* TiP2O7 (P63/m): G0W0 from r2SCAN calculated band gap by G0W0 5.90 eV
* hexagonal Mg2Zr3N5 (P63/mmc, hexagonal): r2SCAN meta-GGA formation energy -1.67 eV per atom
* hexagonal CaNi3B2 (P6/mmm, hexagonal): r2SCAN meta-GGA density 6.03 g/cm³, cohesive energy 5.09 eV/atom, states at Fermi level 0.419 per eV per atom
* Sc2Hf3B2C4 (Cmcm): r2SCAN meta-GGA formation energy -0.86 eV per atom
* tetragonal AgZn2GaSe4 (I-42m, tetragonal): r2SCAN meta-GGA volume 23.8 Å³ per atom
* triclinic Ag11V4O16 (P-1, triclinic): r2SCAN meta-GGA volume 14.7 Å³ per atom
* orthorhombic BaAcSiO3N (Pnma, orthorhombic), (001) face: the study of adsorption in HSE06+D4 (starting from r2SCAN's structures) (remark: at this coverage) adsorption energy of H by HSE06+D4 0.41 eV
* orthorhombic Ba6Sr4Ac2Cu3O6N6 (Immm, orthorhombic): r2SCAN meta-GGA density 6.15 g/cm³, energy above competing phases 47 meV/atom, cohesive energy 4.75 eV/atom, states at Fermi level 0.28 per eV per atom
* orthorhombic TaNi6Te2 (Cmmm, orthorhombic): r2SCAN meta-GGA formation energy -0.20 eV per atom
* Zr3TlP2S2 (R-3m): r2SCAN meta-GGA density 5.88 g/cm³, energy above competing phases 33 meV/atom, cohesive energy 5.42 eV/atom, states at Fermi level 0.53 per eV per atom
* hexagonal NaZr9N6S6 (P-62m, hexagonal): a learned potential, on a structure that the potential relaxed and DFT didn't volume by a learned potential, on a structure that it relaxed and DFT didn't 16.47 Å³ per atom, formation energy by a learned potential, on a structure that it relaxed and DFT didn't -1.769 eV per atom, energy above rivals by a learned potential, on a structure that it relaxed and DFT didn't 95 meV per atom
* cubic LiPtZn2 (F-43m, cubic), (110) face: r2SCAN+rVV10 surface energy 1.24 J/m²
* trigonal Hf2TaN3 (P-3m1, trigonal): r2SCAN meta-GGA bulk modulus 304 GPa
* antiperovskite Co3ZnC: r2SCAN meta-GGA formation energy 0.11 eV per atom
* ThPa3NbV4Si3O28 (P1): r2SCAN+U density 3.82 g/cm³, energy above competing phases 48 meV/atom
* rhombohedral Ge9Si8 (R-3m, rhombohedral): HSE06 hybrid DFT net magnetic moment 0.00 μB per atom
* rhombohedral Ni4Pt3 (R3, rhombohedral): r2SCAN meta-GGA net magnetic moment 0.64 μB per atom
* B20 RhSi, H interstitial (H_{i}): r2SCAN meta-GGA binding energy of one added H atom -1.10 eV, volume that one added H atom takes up 3.0 Å³
* RhPt6Ge (Amm2): r2SCAN meta-GGA shear modulus 64 GPa, Young's modulus 177 GPa
* orthorhombic YNiSn3 (Cmmm, orthorhombic), (111) face, NSP calculation: r2SCAN meta-GGA work function 4.01 eV
* Pt2ZrIn (P63/mmc), temperature: 1600: PET-MAD, by classical dynamics mean linear thermal expansion from 300 K to 1600 K in dynamics under a universal potential 14.3 10⁻⁶/K
* Zr2PtC (Cmcm): DFT (PBEsol) net magnetic moment 0.00 μB per atom
* orthorhombic Fe23B6 (Cmmm, orthorhombic), (010) face: RPBE adsorption energy of whole N2 in RPBE -0.44 eV
* triclinic La47Ni15ZnC (P1, triclinic), NSP calculation: r2SCAN meta-GGA density 6.53 g/cm³, cohesive energy 4.27 eV/atom, states at Fermi level 1.078 per eV per atom
* tetragonal KLaF4 (I41/amd, tetragonal): r2SCAN meta-GGA bulk modulus 61 GPa
* triclinic Cs8TaMo3O16 (P-1, triclinic): r2SCAN+U formation energy -2.22 eV per atom
* orthorhombic NbAl2 (Cmmm, orthorhombic): r2SCAN meta-GGA formation energy -0.40 eV per atom
* tetragonal Tl2UO4 (I4/mmm, tetragonal): r2SCAN meta-GGA density 8.98 g/cm³, energy above competing phases 13 meV/atom, cohesive energy 5.26 eV/atom
* tetragonal ScPt5Ge (P4/mmm, tetragonal): r2SCAN with the RPA's correction mean energy of a set of vacancies with the RPA's correction 2.01 eV
* monoclinic Y2MgZrO6 (P21/c, monoclinic): r2SCANh (remark: without LO-TO splitting) highest zone-center phonon frequency 694 cm⁻¹
* CuV2O6 (P-1), (1-10) surface: r2SCAN meta-GGA surface energy 0.38 J/m²
* monoclinic TaW3Ir4Pt4 (C2/m, monoclinic), (010) face: r2SCAN meta-GGA work function 5.10 eV